Simulation summary

| formula | system | functional | remark | result |
|---|---|---|---|---|
| fluorinated hexagonal La₂O₃(0001) with F in a reconstructed form, loaded with 0.8 HF molecules per nm² | surface unit cell of 1.20 nm² | r²SCAN+rVV10 | a rebuilt layer, which a real surface needn't reach | mean atoms-in-molecules (AIM) charge by Bader partitioning for added H with O coordination number 1 0.55 e; mean H-O bond length for added H bonded to 1 O 0.962 Å |
| clean Rh(111) surface after uptake of 8.0 S atoms/nm² | surface unit cell of 0.75 nm² | r²SCAN+rVV10 | r2SCAN+rVV10's magnetism here may be an artefact | Bader charge averaged over added sulfur atoms that occupy fcc hollow sites and bind 3 Rh each -0.23 e; d_avg(S–Rh) for fcc-hollow S adatoms each bound to 3 Rh 2.249 Å |
| originally pristine β-phase Si₃N₄(101̄0) surface that has adsorbed 6.8 HBr per square nanometer | surface unit cell of 1.32 nm² | r²SCAN+rVV10 | a rebuilt layer, which a real surface needn't reach | mean atoms-in-molecules (AIM) charge by Bader partitioning for added H with N coordination number 1 0.41 e; mean H-N bond length for added H bonded to 1 N 1.014 Å |
| bare TiO₂-terminated tetragonal SrTiO₃(001) after adsorption of 5.0 HF per nm² | surface unit cell of 1.21 nm² | r²SCAN+rVV10 | a rebuilt layer, which a real surface needn't reach | avg. Bader charge, added F bonded to 2 Sr and 2 Ti -0.82 e; mean F-Sr bond length for added F bonded to 2 Sr and 2 Ti 2.540 Å; mean Ti–F bond length for added F bonded to 2 Sr and 2 Ti 2.159 Å |